Simulation summary

β-hafnium molybdate (#15), iron-for-hafnium substitution, in the growth regime where the defect forms most readily | r2SCAN with HSE06 band edges | defect formation energy at the valence band maximum (q = +2) 1.02 eV | defect formation energy at the valence band maximum (q = +1) 1.85 eV | defect formation energy at the valence band maximum (q = 0) 2.81 eV | defect formation energy at the valence band maximum (q = -1) 4.03 eV | defect formation energy at the valence band maximum (q = -2) 7.84 eV